First-principles data

YSc₂SnN (P4/mmm) by DFT-r2SCAN -> calculated E_gap 0.00 eV
Ir₂CrSi (I4/mmm) by DFT-HSE06 -> calculated E_gap 0.00 eV
Mn₃OF₅ (P1̄) by DFT-HSE06 -> calculated E_gap 0.00 eV
C7H7LaN2O8 (P-1) by DFT-HSE06 -> calculated E_gap 4.42 eV